Calculated properties

- Mo2Te3S (Cm), isolated sheet, 2 layers thick: r2SCAN+rVV10 (remark: doubtful) electron affinity (EA) 4.7 eV
- MoSeTe (P3m1), isolated sheet, 2 layers thick: LDA (remark: doubtful) electron affinity (EA) 4.8 eV
- B4N3P (Cm), (010) surface, 4.1 Å film: PBE electron affinity (EA) 5.8 eV
- MoS2, P substituting for S in a sheet, 4.17% P: PBEsol (remark: doubtful) electron affinity (EA) 5.8 eV
- ZrHf2SeS5, neutral selenium-on-sulfur antisite (site 2 of 3) in a sheet, 36-site supercell: PBEsol electron affinity (EA) 5.2 eV
- AlGa2In2As5(010) surface (Cm), d_slab = 8.2 Å: LDA electron affinity (EA) 4.2 eV
- Cd2SSe(11-20) surface (P3m1), d_slab = 6.4 Å: PBEsol electron affinity (EA) 4.1 eV
- HgSO4(100) surface (Pmn21), d_slab = 13.1 Å: HSEsol electron affinity (EA) 5.6 eV
- thortveitite-type In2Ge2O7 (C2/m), (110) surface, 15.7 Å film: LDA electron affinity (EA) 6.2 eV
- GaIn2P3(010) surface (Imm2), d_slab = 6.1 Å: PBEsol electron affinity (EA) 4.5 eV
- cubic BAs(110) surface (F-43m), d_slab = 15.3 Å: LDA electron affinity (EA) 4.9 eV
- WSTe (P63mc), isolated sheet, 2 layers thick: LDA (remark: doubtful) electron affinity (EA) 3.3 eV